First-principles data

* ThBeO3 (No. 4): r2SCAN+rVV10 heat of formation -3.5 eV atom⁻¹
* Hf3Nb3Sn2B (P-62m): r2SCAN heat of formation -0.4 eV atom⁻¹